Computed values

amorphous Ge0.17Se0.83 by r2SCAN+rVV10 (remark: a learned potential made the glass) → harmonic cV at 500 K 0.314 kJ/(kg K), harmonic cV at 600 K 0.316 kJ/(kg K)
amorphous Si0.35Zr0.15Te0.5O2 by r2SCAN+rVV10 (remark: a learned potential made the glass) → harmonic cV at 100 K 0.197 kJ/(kg K), harmonic cV at 150 K 0.284 kJ/(kg K), harmonic cV at 200 K 0.352 kJ/(kg K), harmonic cV at 250 K 0.405 kJ/(kg K), harmonic cV at 300 K 0.446 kJ/(kg K), harmonic cV at 400 K 0.503 kJ/(kg K)
amorphous SiAlOxNy (Si:Al = 59:41, O:N = 46:54) by r2SCAN+rVV10 (remark: a learned potential made the glass) → density (d) 2.992 g/cm3, elastic modulus 191.238 GPa, average cation coordination 4.098, mean bond length 1.759 Å, formation energy -1.981 eV/atom
amorphous Si53Al47 oxide by a learned potential → mass per unit volume 2.468 g/cm3, atomic number density 73.645 atoms/nm³, mean coordination of the cations 4.135
amorphous Si0.57Ge0.29Ca0.14O1.86 by r2SCAN+rVV10 (remark: a learned potential made the glass) → harmonic cV at 500 K 0.804 kJ/(kg K), harmonic cV at 600 K 0.849 kJ/(kg K)
amorphous Al0.84Hf0.16O1.58 by r2SCAN+rVV10 (remark: a learned potential made the glass) → 300 K min. thermal conductivity (Cahill-Pohl) 1.3 W/m·K, high-T Cahill-Watson-Pohl minimum thermal conductivity 1.6 W/m·K, longitudinal wave velocity 6.76 km/s, transverse speed of sound 3.75 km/s
amorphous Ge0.31Te0.16Se0.53 by r2SCAN+rVV10 (remark: a learned potential made the glass) → electronic dielectric constant 8.09, static permittivity εs 14.4
amorphous Si52Y25Sr23 oxynitride with 5% N by HSE06 (remark: a learned potential made the glass) → calculated band gap including tail states 5.021 eV
amorphous Si–B–N (24 at.% Si, 67 at.% B and 9 at.% N, 2.292 g/cc) by r2SCAN+rVV10 (remark: a learned potential made the glass; this method failed its lab check; its conductivities tend to be low) → Allen-Feldman thermal conductivity at 100 K 0.416 W/m·K, Allen-Feldman thermal conductivity at 150 K 0.639 W/m·K, Allen-Feldman thermal conductivity at 200 K 0.799 W/m·K, Allen-Feldman thermal conductivity at 250 K 0.911 W/m·K, Allen-Feldman thermal conductivity at 400 K 1.09 W/m·K, Allen-Feldman thermal conductivity at 500 K 1.14 W/m·K
amorphous C-H-B (32 at.% H and 25 at.% B, balance C, 2.374 g/cc) by r2SCAN+rVV10 (remark: a learned potential made the glass; the glass is under strong stress) → system pressure 21.1 GPa
amorphous Zr0.5Hf0.42La0.08O1.96 by r2SCAN+rVV10 (remark: a learned potential made the glass) → 300 K min. thermal conductivity (Cahill-Pohl) 0.95 W/m·K, high-T Cahill-Watson-Pohl minimum thermal conductivity 1.1 W/m·K, longitudinal wave velocity 5.13 km/s, transverse speed of sound 2.63 km/s
a-La₀.₅₉Ti₀.₂₈Al₀.₀₈Hf₀.₀₅Ox by r2SCAN+rVV10 (remark: a learned potential made the glass; this method failed its lab check; its conductivities tend to be low) → Allen-Feldman thermal conductivity at 600 K 0.880 W/m·K